DFT results

rev-vdW-DF2 run on bilayer of α-In2Se3-type In2S3 (fourfold side down) on α-In2Se3-type In2S3 (fourfold side up) midway between AcBbA BcCaB and AcBbA CaAbC stacking, strain: -4% biaxial, stacking order: bottom → top, anions: uppercase (remark: not checked against measurements; a layer's own planes slip at some shifts, so it may keep its form only by symmetry) finished: ΔE relative to AcBbA BcCaB stacking = 15.12 meV per unit cell, vertical separation between the closest atomic planes of neighboring layers = 3.121 Å